{"formula": "CsF5Ge", "sg": "Imma, no. 74", "xc": "r2SCAN", "mean Bader basin volume (Cs) [Å³]": 34.0, "mean Bader basin volume (Ge) [Å³]": 5.6, "mean Bader basin volume (F) [Å³]": 15.7}
{"formula": "AgLaPdY", "sg": "F-43m, no. 216", "xc": "r2SCAN", "mean Bader basin volume (La) [Å³]": 22.6, "mean Bader basin volume (Y) [Å³]": 17.4, "mean Bader basin volume (Pd) [Å³]": 29.9, "mean Bader basin volume (Ag) [Å³]": 27.9}
{"formula": "HoNi5Si3", "sg": "Pnma, no. 62", "xc": "r2SCAN", "mean Bader basin volume (Ho) [Å³]": 14.4, "mean Bader basin volume (Ni) [Å³]": 12.4, "mean Bader basin volume (Si) [Å³]": 12.6}
{"formula": "Ba3In2Pd4", "sg": "C2/m, no. 12", "xc": "r2SCAN", "mean Bader basin volume (Ba) [Å³]": 28.9, "mean Bader basin volume (Pd) [Å³]": 26.6, "mean Bader basin volume (In) [Å³]": 26.8}
{"formula": "Pr8CoGa3", "sg": "P63mc", "xc": "r2SCAN", "mean Bader basin volume (Pr) [Å³]": 26.0, "mean Bader basin volume (Co) [Å³]": 28.2, "mean Bader basin volume (Ga) [Å³]": 35.1}
{"formula": "BiBrSbSe", "sg": "R-3m, no. 166", "xc": "r2SCAN+rVV10", "mean Bader basin volume (Bi) [Å³]": 23.9, "mean Bader basin volume (Sb) [Å³]": 36.3, "mean Bader basin volume (Se) [Å³]": 33.9, "mean Bader basin volume (Br) [Å³]": 35.9}
{"formula": "LaMg2Pd2", "sg": "I4/mmm, no. 139", "xc": "r2SCAN", "mean Bader basin volume (La) [Å³]": 23.5, "mean Bader basin volume (Mg) [Å³]": 7.3, "mean Bader basin volume (Pd) [Å³]": 34.7}
{"formula": "NbPd6W", "sg": "Pmm2, no. 25", "xc": "r2SCAN", "mean Bader basin volume (Nb) [Å³]": 12.7, "mean Bader basin volume (W) [Å³]": 14.2, "mean Bader basin volume (Pd) [Å³]": 15.6}
{"formula": "Au3Ba5", "sg": "I4/mcm, no. 140", "xc": "r2SCAN", "mean Bader basin volume (Ba) [Å³]": 35.0, "mean Bader basin volume (Au) [Å³]": 43.5}
{"formula": "AgCaSeTe2Y", "sg": "Cmcm, no. 63", "xc": "r2SCAN+rVV10", "mean Bader basin volume (Ag) [Å³]": 21.1, "mean Bader basin volume (Ca) [Å³]": 15.2, "mean Bader basin volume (Y) [Å³]": 15.8, "mean Bader basin volume (Te) [Å³]": 40.3, "mean Bader basin volume (Se) [Å³]": 30.7}
{"formula": "ErNaO2", "sg": "R-3m, no. 166", "xc": "r2SCAN", "mean Bader basin volume (Na) [Å³]": 8.4, "mean Bader basin volume (Er) [Å³]": 12.7, "mean Bader basin volume (O) [Å³]": 16.2}
{"formula": "La2Mg2Y", "sg": "Cmmm, no. 65", "xc": "r2SCAN", "mean Bader basin volume (La) [Å³]": 35.6, "mean Bader basin volume (Y) [Å³]": 23.6, "mean Bader basin volume (Mg) [Å³]": 29.4}
{"formula": "Bi2OSe2", "sg": "Ibam, no. 72", "xc": "r2SCAN", "mean Bader basin volume (Bi) [Å³]": 22.6, "mean Bader basin volume (O) [Å³]": 13.0, "mean Bader basin volume (Se) [Å³]": 31.5}
{"formula": "radtkeite (ClHg3IS2)", "xc": "r2SCAN+rVV10", "mean Bader basin volume (Hg) [Å³]": 23.3, "mean Bader basin volume (S) [Å³]": 27.5, "mean Bader basin volume (I) [Å³]": 41.0, "mean Bader basin volume (Cl) [Å³]": 31.1}
{"formula": "LaO20Zr9", "sg": "P1, no. 1", "xc": "r2SCAN", "mean Bader basin volume (La) [Å³]": 16.7, "mean Bader basin volume (Zr) [Å³]": 10.1, "mean Bader basin volume (O) [Å³]": 12.4}
{"formula": "AlFO", "sg": "P41212, no. 92", "xc": "r2SCAN", "mean Bader basin volume (Al) [Å³]": 3.3, "mean Bader basin volume (O) [Å³]": 14.5, "mean Bader basin volume (F) [Å³]": 12.5}